| crystal | space group | functional | result |
|---|---|---|---|
| Ta<sub>2</sub>PdSe<sub>6</sub> | Cc | r2SCAN+rVV10 | density 7.55 g/cm³; energy above competing phases 15 meV/atom; cohesive energy 4.92 eV/atom; states at Fermi level 0.12 per eV per atom |
| Pt<sub>10</sub>As<sub>3</sub>Te<sub>17</sub> | P-1 | DFT-r2SCAN | density 9.67 g/cm³; energy above competing phases 50 meV/atom; states at Fermi level 0.23 per eV per atom |
| Pd<sub>3</sub>Cu<sub>19</sub>Ag<sub>2</sub>Au<sub>12</sub> | C2/m | DFT-r2SCAN | density 13.39 g/cm³; energy above competing phases 19 meV/atom; cohesive energy 3.76 eV/atom; states at Fermi level 0.26 per eV per atom |
| Al3Ti8N7 | R-3m | DFT-r2SCAN | density 4.75 g/cm³; energy above competing phases 35 meV/atom; cohesive energy 6.15 eV/atom; states at Fermi level 0.18 per eV per atom |
| NiTeO<sub>3</sub> | Pnma | r2SCAN+U | density 6.63 g/cm³; energy above competing phases 44 meV/atom |
| Ni<sub>5</sub>As<sub>4</sub>S<sub>2</sub> | P-3m1 | DFT-r2SCAN | density 6.71 g/cm³; energy above competing phases 62 meV/atom; cohesive energy 4.00 eV/atom; states at Fermi level 0.42 per eV per atom |
| V<sub>3</sub>RuSi<sub>8</sub> | P4/mmm | DFT (LDA) | density 5.42 g/cm³; energy above competing phases 39 meV/atom; states at Fermi level 0.33 per eV per atom |
| CrFeCo3RhSi2 | Pmm2 | DFT-r2SCAN | density 7.96 g/cm³; energy above competing phases 41 meV/atom; cohesive energy 5.04 eV/atom; states at Fermi level 0.31 per eV per atom |
| LaO | P-3m1 | r2SCAN+rVV10 | density 6.97 g/cm³; energy above competing phases 74 meV/atom; cohesive energy 6.60 eV/atom; states at Fermi level 0.28 per eV per atom |
| LiSiB6 | Cmce | r2SCAN+rVV10 | density 2.36 g/cm³; energy above competing phases -68 meV/atom; cohesive energy 5.74 eV/atom |
| K<sub>2</sub>S<sub>3</sub>O<sub>10</sub> | P-1 | r2SCAN+rVV10 | density 2.46 g/cm³; energy above competing phases 6 meV/atom; cohesive energy 4.31 eV/atom |
| Ba<sub>2</sub>PbTiO<sub>6</sub> | Cm | DFT-r2SCAN | density 7.29 g/cm³; energy above competing phases 18 meV/atom; cohesive energy 5.51 eV/atom |
| ZnPt<sub>3</sub>O<sub>7</sub> | R-3 | DFT-r2SCAN | density 9.60 g/cm³; energy above competing phases 44 meV/atom; cohesive energy 4.26 eV/atom |
| CrNbMo<sub>2</sub>O<sub>10</sub> | P2<sub>1</sub>/m | r2SCAN+U | density 4.65 g/cm³; energy above competing phases 56 meV/atom |
| LaRu<sub>2</sub>Si<sub>2</sub> | I4/mmm | r2SCAN+rVV10 | density 7.46 g/cm³; energy above competing phases -107 meV/atom; cohesive energy 6.39 eV/atom; states at Fermi level 0.38 per eV per atom |
| Zr4Al2C5 | P-3m1 | DFT-r2SCAN | density 5.75 g/cm³; energy above competing phases 64 meV/atom; cohesive energy 6.93 eV/atom; states at Fermi level 0.29 per eV per atom |